Calculated properties

Cu3Au-type Ir$_3$Ta ((001)-oriented single crystal, current in the (001) plane at 90° to [100], completely diffuse boundary scattering at the surfaces) was studied in r2SCAN + a Boltzmann size-effect model (remark: not checked against measurements; its bulk resistivity comes from a calculation that missed its lab check), where its square-wire resistivity at 295 K (5 nm wide) equals 33.8 μΩ cm, its square-wire resistivity at 295 K (10 nm wide) equals 21.3 μΩ cm and its square-wire resistivity at 295 K (20 nm wide) equals 14.6 μΩ cm.
C11b molybdenum disilicide (Fuchs–Sondheimer p = 0, no grain-boundary scattering, averaged over orientations) was studied in RPBE + a Boltzmann size-effect model (remark: not checked against measurements; its bulk resistivity comes from a calculation that missed its lab check), where its square-wire resistivity at 295 K (5 nm wide) equals 134 μΩ cm, its square-wire resistivity at 295 K (10 nm wide) equals 75.9 μΩ cm, its square-wire resistivity at 295 K (20 nm wide) equals 46.4 μΩ cm and its square-wire resistivity at 295 K (50 nm wide) equals 28.6 μΩ cm.
Within r2SCAN + a Boltzmann size-effect model, MnP-type nickel monosilicide (#62) (J ∥ [010] on (001), single crystal, Fuchs-Sondheimer-type diffuse surfaces with p = 0) (remark: not checked against measurements; its bulk resistivity comes from a calculation that missed its lab check) is found to have a square-wire resistivity at 295 K (5 nm wide) of 34.0 μΩ cm, a square-wire resistivity at 295 K (10 nm wide) of 21.8 μΩ cm and a square-wire resistivity at 295 K (20 nm wide) of 15.4 μΩ cm.
Pd2Si (P-62m) ((10-10) top surface, current along [0001], single crystal with fully diffuse surfaces) was studied in r2SCAN + a Boltzmann size-effect model (remark: not checked against measurements; its bulk resistivity comes from a calculation that missed its lab check; the phonons aren't converged), where its square-wire resistivity at 295 K (5 nm wide) equals 44.0 μΩ cm, its square-wire resistivity at 295 K (10 nm wide) equals 31.2 μΩ cm and its square-wire resistivity at 295 K (20 nm wide) equals 24.5 μΩ cm.
L11 CuPt (#166) (J ∥ [11-20] on (0001), single crystal, Fuchs-Sondheimer-type diffuse surfaces with p = 0) was studied in r2SCAN + a Boltzmann size-effect model (remark: not checked against measurements; its bulk resistivity comes from a calculation that missed its lab check), where its square-wire resistivity at 295 K (5 nm wide) equals 9.91 μΩ cm, its square-wire resistivity at 295 K (10 nm wide) equals 6.84 μΩ cm and its square-wire resistivity at 295 K (20 nm wide) equals 5.09 μΩ cm.
Within r2SCAN + spin-orbit coupling + a Boltzmann size-effect model, Re$_3$N (#187) (Fuchs–Sondheimer p = 0, no grain-boundary scattering, averaged over orientations) (remark: not checked against measurements; its bulk resistivity comes from a calculation that missed its lab check) is found to have a square-wire resistivity at 295 K (5 nm wide) of 34.1 μΩ cm, a square-wire resistivity at 295 K (10 nm wide) of 24.6 μΩ cm, a square-wire resistivity at 295 K (20 nm wide) of 19.9 μΩ cm and a square-wire resistivity at 295 K (50 nm wide) of 17.3 μΩ cm.
Within r2SCAN + a Boltzmann size-effect model, Mg2Ni3P (R-3m) (averaged over orientations, single crystal with fully diffuse surfaces) (remark: not checked against measurements; its bulk resistivity comes from a calculation that missed its lab check) is found to have a square-wire resistivity at 295 K (5 nm wide) of 48.3 μΩ cm, a square-wire resistivity at 295 K (10 nm wide) of 33.8 μΩ cm, a square-wire resistivity at 295 K (20 nm wide) of 26.6 μΩ cm and a square-wire resistivity at 295 K (50 nm wide) of 22.5 μΩ cm.
Within r2SCAN + a Boltzmann size-effect model, eta2-AlCu ((101)-oriented single crystal, current in the (101) plane at 90° to [010], completely diffuse boundary scattering at the surfaces) (remark: not checked against measurements; its bulk resistivity comes from a calculation that missed its lab check) is found to have a square-wire resistivity at 295 K (5 nm wide) of 30.7 μΩ cm, a square-wire resistivity at 295 K (10 nm wide) of 17.9 μΩ cm and a square-wire resistivity at 295 K (20 nm wide) of 11.4 μΩ cm.